According to HSE06, substitutional Pd on the Si site in 4H-CSi (4H polytype, charge -2, spin 1, on the hexagonal site of Si, about C3v symmetry) (remark: the ground state is unsure) has a net unpaired spin on all carbon atoms combined of 1.00 electrons, a net unpaired spin on all palladium atoms combined of 0.78 electrons and a net unpaired spin on all silicon atoms combined of 0.22 electrons.